| crystal | space group | system | method | remark | result |
|---|---|---|---|---|---|
| MgHgS2 | I41/amd | at the lattice parameters of MgCdS2 | DFT-LDA | - | electronic density of states near the Fermi level (within about 0.2 eV) 0.139 states/eV per atom |
| Ba2Mn4Pb3Ge | Amm2 | - | r²SCAN | not the ground state | calculated band-gap energy 0.00 eV |
| Sn2ZrTiS4Se4 | C2/m | - | HSE06+D3(BJ) | - | formation energy from the elements -0.96 eV atom⁻¹ |
| In4AlN5 | R3m | -3% strain applied along the [1-100] axis | HISS | - | atomic volume 14.0 Å3/atom |